DFT (r2SCAN) gives monoclinic Rh3PtGa2 in P2/m, no. 10 a lattice constant a of 4.536 Å, a lattice constant b of 2.852 Å, a lattice constant c of 6.550 Å, a density of 12.75 g/cm³, a mean distance to the nearest neighbour of 2.570 Å and a β of the conventional cell of 98.65 °.
DFT (PBEsol) predicts that orthorhombic Nb2Al3 in Fdd2, no. 43 has a resistivity at 300 K of 64 μΩ cm.
DFT (LDA) predicts that cubic LiLuNiSn in F-43m, no. 216 (-1% (001) biaxial strain) (remark: without LO-TO splitting) has a highest zone-center phonon of 400 cm-1.
optB88-vdW predicts that cubic NbFeCoSi in F-43m, no. 216 has a density of states within about 0.2 eV of the Fermi level of 0.324 states/eV per atom, a mean Fermi velocity of 2.482 10⁵ m/s, a spin polarisation near the Fermi level of 89.68 % and a largest spin moment on one atom of 1.083 μB.
SevenNet-0 (machine-learned potential) predicts that orthorhombic TiMoGe in Pmm2, no. 25 has a lowest optical phonon at the zone centre (negative if imaginary) of 64.13 cm⁻¹.
DFT (r2SCAN) gives orthorhombic Mg3MoAs4 in Pmn21, no. 31 a lowest optical phonon at the zone centre (negative if imaginary) of 41.39 cm⁻¹.
AM05 gives hexagonal CuAg4In3 in P-6m2, no. 187 (remark: doubtful) a density of states within about 0.2 eV of the Fermi level of 0.380 states/eV per atom.
hybrid DFT (HSE06) gives orthorhombic Ir3Mg in Cmmm, no. 65 (in the Ir3Zn lattice) a density of states within about 0.2 eV of the Fermi level of 0.537 states/eV per atom and a mean Fermi velocity of 6.481 10⁵ m/s.
DFT (LDA) predicts that orthorhombic HgBe3S2Se2 in Pmm2, no. 25 has a theoretical smallest direct gap of 1.423 eV.
DFT (PBEsol) predicts that Hg5S3Te2 in Imm2 (remark: without LO-TO splitting) has a highest zone-center phonon of 265 cm-1.
hybrid DFT (HSE06) gives Si2Ge3C in Imm2 (+1% biaxial strain in the (001) plane, other dimensions held) (remark: doubtful) a theoretical band gap of 0.3 eV.
HLE17 gives monoclinic Mg3CdO4 in C2/m, no. 12 an electron effective mass of 0.35 m_e.